Computed values

| crystal | case | functional | remark | result |
|---|---|---|---|---|
| ZnEt2 adsorbed on amorphous HfO2 with 6.7 F per nm² | adsorbed without dissociation, 0.84/nm² | r²SCAN+rVV10 | one small patch, and a learned potential made the glass; the surface is metastable, as it has a lower form; a bond of the surface opens | net Bader charge on the adsorbate 0.11 e; vacuum level shift on adsorption -0.25 eV |
| Si(100)-(2×1), with one H on each dimer atom | etch step (*Si)2SiCl2 + Cl2(g) → (*Si)SiCl3 + *SiCl (Cl2 breaking the Si-Si back bond; once the site has reacted with 1 HCl), 1.18 nm² cell | rev-vdW-DF2//r²SCAN+rVV10 | not checked against measurements | adsorption energy before reaction (negative if bound) -0.26 eV; reaction energy (from the separated reactants to the product) -2.00 eV; reaction energy (from the separated reactants to the product, at the best site found) -2.31 eV |
| thiophene adsorbed on dried amorphous SiO2, with strained, exposed Si and 1.4 free OH per nm² | adsorbed without dissociation, 0.69/nm² | rev-vdW-DF2//r²SCAN+rVV10 | the same calculation in r2SCAN+rVV10 missed its lab check; one small patch, and a learned potential made the glass; the surface is metastable, as it has a lower form | adsorption energy (negative if bound) -0.56 eV |
| reaction 1/2 [RhCl(CO)2]2(g) + 1/6 B2H6(g) → Rh(s) + 1/3 BCl3(g) + 2 CO(g) + 1/2 H2(g) | - | ωB97M(2) with measured sublimation enthalpies | the same calculation in ωB97M-V missed its lab check | reaction enthalpy at 298 K 0.62 eV |